{"formula": "wurtzite GaN", "sg": "P63mc", "case": "Cd on Ga's site next to In on Ga's site, charge +1, spin 1, about C1 symmetry, nucleus: Ga with 4 N at 1.93 to 1.96 Å, 1.96 Å from the atom with the most spin", "xc": "DD-PBE0 on HSE06 geometries", "⁶⁹Ga quadrupole coupling constant [MHz]": 12.9, "∫(ρ↑ − ρ↓) dV over the atom's Voronoi cell [electrons]": -0.002}